r2SCAN+rVV10 run on bare cubic TaN(100), distorted, reaction Hf(NMe2)4 → C8H23HfN4* + H* (by C-H scission, on the surface's metal atoms; Hf(NMe2)4 = tetrakis(dimethylamido)hafnium), in-plane cell area 1.54 nm² (remark: not checked against measurements; a structure isn't fully relaxed; the ideal slab's distortion is peculiar to this cell) finished: ΔE_r for forming the adsorbed products from the non-interacting reactants, with the surface annealed = -4.74 eV
HSE06-D3(BJ)//r2SCAN+rVV10 run on amorphous HfO2 surface with an OH density of 6.7 nm⁻², reaction Hf(NMe2)4 → HfC8H24N4(H)* (in which the surface's O-H bond parts, with what it took from the surface in brackets; Hf(NMe2)4 = tetrakis(dimethylamido)hafnium) at a full inhibitor layer of benzotriazole (bound by benzotriazole + OH* → C6H4N3* + H2O; 4.2 per nm²), in-plane cell area 1.19 nm² (remark: not checked against measurements; a product has no bond to the surface, and might desorb; includes a rearrangement of the surface; one patch of a glass that a learned potential made; other bonds change too; the inhibitors move aside, over an unknown barrier) finished: reaction energy with the products still adsorbed, referenced to the separated reactants = -0.99 eV
r2SCAN+rVV10 run on OH-terminated wz-CoO(0001), 5.7 bridge-bonded OH per nm², a model for cobalt's native oxide, reaction O-[C6H11]* + MoO2Cl2 → O-MoOCl2(O[C6H11])* at a full inhibitor layer of 3-hexyne (bound by hexyne + H* → C6H11*; 2.8 per nm²), in-plane cell area 1.40 nm² (remark: an unconfirmed saddle; its electronic state is in doubt) finished: Bader atomic charge of the C atom taking part in the reaction, at the transition state = 0.74 e, Bader atomic charge of the Mo atom taking part in the reaction, at the transition state = 2.33 e
transition-state theory on optB88-vdW//r2SCAN+rVV10 run on bare Cu(111), reaction [C2H3O2]* + HfI4 → I* + [C2H3O2]HfI3* at a full inhibitor layer of acetic acid (bound by AcOH → C2H3O2* + ½ H2; 6.7 per nm²), less one molecule per cell,, 1.48 nm² cell, gas at 10 Pa (remark: not checked against measurements; from a constrained structure, not a true saddle; the top may be a constrained point on the way into the layer; with estimated vibrations) finished: base-10 logarithm of the per-site net rate in s⁻¹ at 150 °C, assuming no competing reactions = -2.2, base-10 logarithm of the per-site net rate in s⁻¹ at 250 °C, assuming no competing reactions = -2.0, base-10 logarithm of the per-site net rate in s⁻¹ at 350 °C, assuming no competing reactions = -1.8
ωB97M-V//r2SCAN+rVV10 run on amorphous SiO2 surface with an OH density of 4.1 nm⁻², reaction O-[C10H23Si]* + HfCp(NMe2)3 → O-Hf(C5H5)(NMe2)2* + [C10H23Si]NMe2 (HfCp(NMe2)3 = (cyclopentadienyl)tris(dimethylamido)hafnium) at a full inhibitor layer of (dimethylamino)dimethyl(octyl)silane (bound by SiMe2(nOct)(NMe2) + H* → SiC10H23* + C2H7N; 2.8 per nm²), in-plane cell area 1.45 nm² (remark: not checked against measurements; a spectator ligand has slipped on or left its metal; one patch of a glass that a learned potential made; the slab has a lower form) finished: reaction energy with the products still adsorbed, referenced to the separated reactants = 1.65 eV
r2SCAN+rVV10 run on Ru(0001) + (2×2)-O_hcp at θ = 1/4, reaction [C6H6N]* + MoCl5 → Cl* + [C6H6N]MoCl4* at a full inhibitor layer of aniline (bound by aniline → C6H6N* + ½ H2; 4.0 per nm²), in-plane cell area 1.76 nm² (remark: an unconfirmed saddle) finished: Bader atomic charge of the Ru atom taking part in the reaction, at the transition state = 0.45 e, Bader atomic charge of the N atom taking part in the reaction, at the transition state = -1.20 e, Bader atomic charge of the Mo atom taking part in the reaction, at the transition state = 1.80 e, Bader atomic charge of the Cl atom taking part in the reaction, at the transition state = -0.56 e
transition-state theory on optB88-vdW//r2SCAN+rVV10 run on bare W(110), reaction [C6H5N]H* + Hf(NMe2)4 → [C6H5N]Hf(NMe2)3* + HNMe2 (Hf(NMe2)4 = tetrakis(dimethylamido)hafnium) at a full inhibitor layer of aniline (bound by aniline → C6H6N* + ½ H2; 2.7 per nm²), less one molecule per cell,, 1.48 nm² cell, gas at 10 Pa (remark: not checked against measurements; its electronic state is in doubt; with estimated vibrations) finished: Arrhenius activation energy at 250 °C, relative to the adsorbed state = 0.43 eV, log10 of the forward rate constant from the adsorbed state (s⁻¹) at 250 °C = 4.4, decadic logarithm of the reverse reaction rate constant, k in s⁻¹, at 250 °C = 7.2, log10 of the reactive uptake coefficient at 250 °C = -4.5
r2SCAN+rVV10 run on bare TiN(100) slab, reaction [C8H17S]* + MoO2Cl2 → Cl* + [C8H17S]MoO2Cl* at a full inhibitor layer of 1-octanethiol (bound by OctSH → C8H17S* + ½ H2; 5.6 per nm²), less one molecule per cell,, in-plane cell area 1.78 nm² (remark: not checked against measurements; other bonds change too; the reference layer relaxed to a lower form) finished: reaction energy between isolated reactants and isolated products = 0.67 eV
HSE06-D3(BJ)//r2SCAN+rVV10 run on amorphous MoO3 with 4.1 OH per nm² (a model of molybdenum's native oxide), carrying the product of O-H* + Mo(NtBu)2(NMe2)2 → O-Mo(NtBu)2(NMe2)* + HNMe2, reaction Mo(NtBu)2(NMe2)* + H2 → MoH(NtBu)2* + HNMe2, in-plane cell area 1.46 nm² (remark: not checked against measurements; from a constrained structure, not a true saddle; one patch of a glass that a learned potential made) finished: reaction barrier from the adsorbed state = 1.02 eV, ΔE‡ relative to the separated reactants = 0.90 eV
transition-state theory on ωB97M-V//r2SCAN+rVV10 run on Si(110) surface with each topmost Si atom capped by one hydrogen atom, reaction Mo(CO)6 → Mo(CO)5* + CO, cell footprint 1.25 nm², gas pressure set to 10 Pa (remark: r2SCAN+rVV10 missed its lab check on sticking probabilities) finished: base-10 logarithm of the per-site net rate in s⁻¹ at 150 °C, assuming no competing reactions = -12.2, base-10 logarithm of the per-site net rate in s⁻¹ at 250 °C, assuming no competing reactions = -9.8, base-10 logarithm of the per-site net rate in s⁻¹ at 350 °C, assuming no competing reactions = -8.1, base-10 logarithm of the per-site net rate in s⁻¹ at 450 °C, assuming no competing reactions = -6.8
transition-state theory on optB88-vdW//r2SCAN+rVV10 run on non-crystalline Si3N4 with 4.3 surface NH2 and 4.3 surface NH per square nanometer, reaction N-H* + Ru(tmm)(CO)3 → N-Ru(CO)3(tmm·H)* (Ru(tmm)(CO)3 = tricarbonyl(trimethylenemethane)ruthenium) at a full inhibitor layer of pinacolborane (bound by HBpin + H* → BC6H12O2* + H2; 1.7 per nm²), cell footprint 1.16 nm², gas pressure set to 10 Pa (remark: not checked against measurements; its edge-sharing tetrahedra may be unusually reactive; one patch of a glass that a learned potential made; the product can fall back, so it assumes a further step that takes 1 s; the slab has a lower form; with estimated vibrations) finished: base-10 logarithm of the per-site net rate in s⁻¹ at 150 °C, assuming no competing reactions = -14.2, base-10 logarithm of the per-site net rate in s⁻¹ at 250 °C, assuming no competing reactions = -14.1, base-10 logarithm of the per-site net rate in s⁻¹ at 350 °C, assuming no competing reactions = -14.0
transition-state theory on optB88-vdW//r2SCAN+rVV10 (no better than guessing on published processes) run on pair of bare Ir(111) and, as its reference, amorphous SiO2 with 4.1 OH/nm², initial uptake of (cyclopentadienyl)tris(dimethylamido)hafnium with no inhibitor, precursor partial pressure 10 Pa (remark: r2SCAN+rVV10 missed its lab check on sticking probabilities; first steps on ideal surfaces, not a film's selectivity; one patch of a glass that a learned potential made; the slab has a lower form; this approach missed its lab check on selectivity; uptake on Ir(111) may be too high) finished: log10 of the Ir(111)/SiO2 uptake rate ratio at 150 °C = 0.0, log10 of the Ir(111)/SiO2 uptake rate ratio at 250 °C = 0.0, log10 of the Ir(111)/SiO2 uptake rate ratio at 350 °C = 0.0
transition-state theory on optB88-vdW//r2SCAN+rVV10 run on clean NiSi(010) facet (space group No. 62 in the Pnma setting, shortest lattice vector b), reaction Ru(EtCp)2 → Ru(EtCp)* + EtCp* (Ru(EtCp)2 = bis(ethylcyclopentadienyl)ruthenium) at a full inhibitor layer of butanethiol (bound by BuSH → C4H9S* + H*; 4.4 per nm²), cell footprint 1.13 nm², gas pressure set to 10 Pa (remark: not checked against measurements; a structure isn't fully relaxed; a surface atom is drawn up, over an unknown barrier; from a constrained structure, not a true saddle; other bonds change too; the final products' energy is unknown; the inhibitors move aside, over an unknown barrier; the slab has a lower form; with estimated vibrations) finished: base-10 logarithm of the per-site net rate in s⁻¹ at 150 °C, assuming no competing reactions = -63.8, base-10 logarithm of the per-site net rate in s⁻¹ at 250 °C, assuming no competing reactions = -51.9, base-10 logarithm of the per-site net rate in s⁻¹ at 350 °C, assuming no competing reactions = -43.8
r2SCAN+rVV10 run on amorphous WO3 with 4.1 OH per nm² (a model of tungsten's native oxide), carrying the product of O-H* + Ru(EtCp)(NC4H4) → O-Ru(EtCp)* + pyrrole, reaction Ru(EtCp)* + H2 → RuH* + EtCpH, in-plane cell area 1.46 nm² (remark: not checked against measurements; a structure isn't fully relaxed; one patch of a glass that a learned potential made; the reference surface relaxed to a lower form) finished: reaction energy between isolated reactants and isolated products = 3.84 eV, reaction energy for desorption of the gaseous product = 3.53 eV